Computed values

formula	symmetry	system	theory	thermopower at 900 K for a doping level of 1e+18 cm⁻³ [uV/K]	thermopower at 900 K for a doping level of 1e+19 cm⁻³ [uV/K]	thermopower at 900 K for a doping level of 1e+20 cm⁻³ [uV/K]	thermopower at 900 K for a doping level of 1e+21 cm⁻³ [uV/K]
Ag2ZrTe3	C2/m	electrons	HSE06 with spin–orbit coupling	-114	-435	-268	-81
Na₃As	P6₃/mmc	p-type carriers	HSE06 with spin–orbit coupling	-180	505	374	194